Calculated properties

formula & system & functional & remark & result \\
\hline
amorphous SiO2 with 4.1 OH per nm² & reaction OH* + triazole → C2H2N3* + H2O (triazole = 1,2,4-triazole), 1.45 nm² cell & rev-vdW-DF2//r2SCAN+rVV10 & r2SCAN+rVV10 missed its lab check on barriers; one patch of a glass that a learned potential made; the slab has a lower form & E$_a$ from the adsorbed state 1.32 eV; ΔE$_{TS}$ (vs. separated reactants) 0.15 eV \\
InGaZnO$_4$ (amorphous) & O atom (bonded to 3 In and 1 Zn; 3.76 Å from the defect) at interstitial H (charge -1; as a hydroxyl; nearest metals Zn at 2.4 Å, Zn at 2.6 Å, In at 2.8 Å, In at 2.8 Å and In at 2.9 Å) & LAK on r2SCAN geometries & such values missed their lab check; a learned potential made the glass; it may ionize in a larger cell; metals trap two of the electrons, and in HSE06 such forms are almost never as stable as charge +1 & oxygen-17 quadrupolar coupling C_Q 3.70 MHz \\